DFT results

Compound & Symmetry & Functional & Shear modulus [GPa] & Young's modulus [GPa] \\
\hline
BaZr$_4$Tc$_3$As & No. 129 & r2SCAN & 28 & 69 \\
BaCo$_2$B$_2$ & No. 139 & r2SCAN & 61 & 152 \\
NaMgSbO4 & I-42d & r2SCAN & 57 & 148 \\
CsSn$_7$Se$_{12}$S$_2$ & No. 147 & r2SCAN+rVV10 & 8 & 21 \\
CaLuYO$_4$ & No. 62 & r2SCAN & 74 & 189 \\
Pd$_3$Ga$_2$Sn$_4$ & No. 164 & r2SCAN & 21 & 60 \\
MgCd$_2$O$_3$ & No. 36 & r2SCAN & 25 & 71 \\
Ba4GeSe2 & I-42d & r2SCAN & 17 & 42 \\